Calculations on Cl interstitial migration in θ-Al$_{2}$O$_{3}$ (No. 12) (path: the lowest for long-range travel along one line, charge +1) with DFT (r2SCAN) (remark: a rival form or path lies close; not checked against measurements) yield a migration volume (positive if pressure raises the barrier) of -1.0 Å³, a slope of the migration barrier with tensile biaxial strain in the (001) plane of 31 meV/% and a slope of the migration barrier with tensile strain under uniaxial stress along [100] of -91 meV/%.
Calculations on the band of the symmetric C-H stretch of CH3 bonded to Si (3 modes per cell) at the reacting site after the step Hf-O-H* + SiMe3(NMe2) → Hf-O-SiMe3* + HNMe2 (earlier: HfCl4 binds at O-H and loses Cl as HCl, then H2O replaces the grafted group's Cl with OH, releasing HCl (three times)) on SiO$_{2}$(101) (α-cristobalite, 4.9 single silanols/nm²) (1.6 nm² cell) with rev-vdW-DF2 (remark: another conformer than in r2SCAN+rVV10; the product may have lower forms) yield a mean length of the stretching bonds of 1.103 Å.
Calculations on dissolved Al in TaN (No. 189) (rich limits set by the pure elements or spontaneous vacancies, ignoring other compounds) with PBEsol on r2SCAN geometries (remark: the same calculation in r2SCAN missed its lab check; may not be converged with the cell's size; this route is in doubt) yield an equilibrium activation energy of diffusion by Ta vacancies, from its most stable site (Ta-rich) of 7.13 eV and an equilibrium activation energy of diffusion by Ta vacancies, from its most stable site (N-rich) of 4.45 eV.
With LAK on r2SCAN+rVV10 geometries, we obtain for Cl-doped HfS$_{2}$ (P3̅m1), 1.04% Cl_S, 3.1×10²⁰ cm⁻³ (bulk layered crystal, periodic array of neutral dopants, at the undoped r2SCAN+rVV10 lattice, no spin-orbit coupling) (remark: the same calculation in HSE06 missed its lab check) a computed change in the band gap on doping (between the host-like band edges) of 0.000 eV.